intermetallic PdMn7 [Fm-3m], (001) in-plane biaxial strain of -1% | PBEsol+SOC (remark: doubtful: the cells may be in different spin or electronic states, so their differences needn't come from the stated change) | net spin moment: 0.31 μB per atom
Hf3TaC4 (hafnium tantalum carbide) [Pmmm] | r2SCAN meta-GGA | bulk resistivity at room temperature: 15.3 μΩ·cm
NaCd2AlS4 (sodium cadmium aluminum sulfide) [I-42m] | PET-OMat-S+D3(BJ) (machine-learned potential) | c44: 23.04 GPa | ν_VRH: 0.374 | speed of sound (longitudinal, polycrystalline): 4.328 km s⁻¹ | aggregate shear-wave velocity VS: 1.942 km s⁻¹ | Debye temperature from elastic wave velocities: 227.2 K
gallium orthoniobate [P21212] | DFT-LDA | directionally averaged hole effective mass (harmonic mean): 1.673 m_0
intermetallic CoCu2 [P-62m], using the CoAl2 cell parameters | PBEsol+DMFT | maximum long-time d-shell magnetic moment in the paramagnetic phase: 1.489 μ_B | highest instantaneous on-site magnetic moment of the d electrons: 1.781 μ_B | mass enhancement factor: 5.709
CsRb5Au2Br4 (cesium rubidium gold bromide) [C2/m], (001) plane strained biaxially by -1.5%, remaining dimensions unchanged | r2SCAN meta-GGA | average nearest-neighbor distance: 3.413 Å | min. Rb–1NN distance: 3.392 Å | distance from Rb to its farthest first-shell neighbor: 3.483 Å
Ga4Al2PSb5 [P3m1] | PET-OMat-S (machine-learned potential) | G_VRH: 28.85 GPa | polycrystalline Young's modulus (Hill): 72.32 GPa | c11: 89.79 GPa | c12: 32.36 GPa | c13: 22.58 GPa | c33: 105.2 GPa
Ba3Sr3S2Se4 [C2] | r2SCAN meta-GGA | formation energy per atom: -2.39 eV per atom
Ca2Pt5AuAl4 [Cmmm] | optB88-vdW | calculated band gap: 0.00 eV
BaSiO3 [P212121] | DFT (PBEsol) | average ε∞: 3.062 | directionally averaged long-wavelength refractive index: 1.750; vs measured: refractive index 1.67
intermetallic CaAg2In [Fm-3m] | r2SCAN meta-GGA | bulk modulus B: 61 GPa
intermetallic RuPt2Li [P4/mmm], using the RuPt2Au cell parameters | DFT (PBEsol) | ρ0λ within the basal plane: 5.512 10⁻¹⁶ Ω m² | ρ × λ parallel to the c axis: 22.75 10⁻¹⁶ Ω m²